- a-In–Ga–Zn–O with cation ratio In:Ga:Zn = 2:1:1, In atom (neighbours O at 2.11, 2.13, 2.15, 2.28, 2.29 and 2.48 Å; H at 2.03 Å; nearest metal Zn at 2.87 Å; 2.03 Å from the defect) at an O vacancy holding one H (charge 0; as H on metal; the missing O was bonded to 3 In and 1 Zn; nearest metals In at 1.8 Å, Zn at 2.1 Å, In at 2.2 Å, In at 2.4 Å and Ga at 3.3 Å): r2SCAN (remark: a learned potential made the glass; it may ionize in a larger cell; this form is never the stable one in HSE06) spin-up minus spin-down s-electron count in the atomic PAW sphere 0.002 electrons, p-projected spin density integrated over the atomic PAW sphere 0.006 electrons, d-orbital spin population in the atom's PAW sphere 0.004 electrons
- amorphous Ga-Zn oxide (Ga:Zn = 2:1), O atom (neighbours Ga at 1.86 Å (which has 4 O), Zn at 1.97 Å (4 O), Zn at 2.09 Å (5 O); H at 2.10 Å; 2.09 Å from the defect) at an O vacancy holding two H (charge +1; as two H on metals; the missing O was bonded to 2 Ga and 2 Zn; nearest metals Ga at 2.2 Å, Zn at 2.4 Å, Ga at 2.4 Å, Zn at 2.6 Å and Ga at 3.6 Å): HSE06 on r2SCAN geometries (remark: a learned potential made the glass; this form is never the stable one in HSE06) spin-up minus spin-down s-electron count in the atomic PAW sphere 0.006 electrons, p-projected spin density integrated over the atomic PAW sphere 0.150 electrons
- InGaZnO4 quenched into the amorphous state at 3 K ps⁻¹, In atom (neighbours O at 2.07, 2.15, 2.16, 2.24 and 2.38 Å; nearest metal Zn at 3.00 Å; 4.3 Å from the defect) at an O vacancy (charge +1; the missing O was bonded to 3 In and 1 Zn; nearest metals In at 2.1 Å, Zn at 2.2 Å, In at 2.6 Å, In at 3.1 Å and In at 3.3 Å): LAK on r2SCAN geometries (remark: a learned potential made the glass; it may ionize in a larger cell; this form is never the stable one in HSE06) spin-up minus spin-down s-electron count in the atomic PAW sphere 0.008 electrons, p-projected spin density integrated over the atomic PAW sphere 0.000 electrons, d-orbital spin population in the atom's PAW sphere 0.001 electrons
- a-In–Ga–Zn–O with cation ratio In:Ga:Zn = 1:3:6, Zn atom (neighbours O at 1.91, 1.94, 1.96 and 2.02 Å; nearest metal Zn at 2.91 Å; 3.95 Å from the defect) at interstitial H (charge 0; as H on metal; nearest metals Zn at 1.7 Å, Zn at 1.7 Å, Zn at 2.6 Å, Zn at 3.3 Å and Ga at 3.4 Å): r2SCAN (remark: a learned potential made the glass; the structure isn't a minimum in HSE06; this form is never the stable one in HSE06) spin-up minus spin-down s-electron count in the atomic PAW sphere -0.004 electrons, p-projected spin density integrated over the atomic PAW sphere 0.000 electrons, d-orbital spin population in the atom's PAW sphere 0.019 electrons
- amorphous In-Ga-Zn oxide (In:Ga:Zn = 1:4:1), Ga atom (neighbours O at 1.84, 1.88, 1.99 and 2.22 Å; nearest metal Ga at 2.82 Å; 1.76 Å from the defect) at an O vacancy (charge +1; the missing O was bonded to 3 Ga; nearest metals Ga at 1.6 Å, Ga at 1.8 Å, Ga at 2.4 Å, Ga at 3.6 Å and Ga at 3.7 Å): r2SCAN (remark: a learned potential made the glass; this form is never the stable one in HSE06) spin-up minus spin-down s-electron count in the atomic PAW sphere 0.042 electrons, p-projected spin density integrated over the atomic PAW sphere 0.065 electrons, d-orbital spin population in the atom's PAW sphere 0.017 electrons
- amorphous Ga-Zn oxide (Ga:Zn = 5:1), Ga atom (neighbours O at 1.87, 1.88, 1.98, 1.99 and 2.01 Å; nearest metal Ga at 2.71 Å; 4.67 Å from the defect) at an O vacancy holding one H (charge 0; as H on metal; the missing O was bonded to 3 Ga and 1 Zn; nearest metals Ga at 1.6 Å, Ga at 1.9 Å, Ga at 2.3 Å, Zn at 2.7 Å and Ga at 3.4 Å): HSE06 on r2SCAN geometries (remark: a learned potential made the glass; this form is never the stable one in HSE06) spin-up minus spin-down s-electron count in the atomic PAW sphere 0.001 electrons, p-projected spin density integrated over the atomic PAW sphere 0.001 electrons, d-orbital spin population in the atom's PAW sphere 0.000 electrons
- amorphous indium gallium oxide with an atomic In:Ga ratio of 1:1, O atom (neighbours Ga at 1.79 Å (which has 3 O), In at 2.08 Å (6 O), In at 2.15 Å (5 O); 2.95 Å from the defect) at an O vacancy (charge +1; the missing O was bonded to 1 In and 2 Ga; nearest metals In at 1.5 Å, Ga at 1.8 Å, Ga at 3.5 Å, Ga at 3.5 Å and In at 3.5 Å): HSE06 on r2SCAN geometries (remark: a learned potential made the glass; this form is never the stable one in HSE06) spin-up minus spin-down s-electron count in the atomic PAW sphere 0.003 electrons, p-projected spin density integrated over the atomic PAW sphere 0.055 electrons
- amorphous In-Ga-Zn oxide (In:Ga:Zn = 1:2:1), Ga atom (neighbours O at 1.82, 1.83 and 1.87 Å; nearest metal Ga at 2.95 Å; 1.88 Å from the defect) at an O vacancy (charge +1; the missing O was bonded to 3 Ga; nearest metals Ga at 1.7 Å, Ga at 1.9 Å, Ga at 2.6 Å, Ga at 3.4 Å and Zn at 3.4 Å): r2SCAN (remark: a learned potential made the glass; this form is never the stable one in HSE06) spin-up minus spin-down s-electron count in the atomic PAW sphere 0.052 electrons, p-projected spin density integrated over the atomic PAW sphere 0.076 electrons, d-orbital spin population in the atom's PAW sphere 0.010 electrons